Formula & Symmetry & Case & Theory & Calculated minimum direct band gap [eV] \\
\hline
ordered Cd$_{0.5}$Zn$_{0.5}$Te & P3m1 & (11$\bar{2}$0) face, 6.6 Å slab & PBE+D4 & 1.944 \\